DFT results

Sn5Sb2Te6Se2 [P-3m1, no. 164] / r²SCAN+rVV10 / energy of formation -0.27 eV per atom
La3Ru4Cu2Ga9 [Cmmm] / r²SCAN / energy of formation -0.47 eV per atom
NiTa2 [P6222, no. 180] / GGA-PBE / energy of formation -0.23 eV per atom
BaAuGe2Si [I4mm] / r²SCAN / energy of formation -0.45 eV per atom
CoAl2O4 [Fd-3m] / r²SCAN / energy of formation -2.72 eV per atom [expt.: formation enthalpy -1948.9 kJ/mol (298 K)]
LiScS2 [R-3m] / HSE / energy of formation -1.97 eV per atom
layered perovskite cesium antimony bromide / GGA-PBE / energy of formation -1.21 eV per atom
Co2Ta3Si3 [Cmcm, no. 63] / GGA-PBE / energy of formation -0.66 eV per atom
AlCu2Sc [Fm-3m, no. 225] / r²SCAN / energy of formation -0.43 eV per atom
Fe2In2Cr7S16 [Pm] / r²SCAN / energy of formation -0.91 eV per atom
BiI3 (bismuth triiodide) [P21, no. 4] / GGA-PBE / energy of formation -0.38 eV per atom [expt.: BiI3 (R-3): formation enthalpy -150.7 kJ/mol (298 K)]
AuCa3Ba2Sb3 [P63cm, no. 185] / r²SCAN / energy of formation -1.16 eV per atom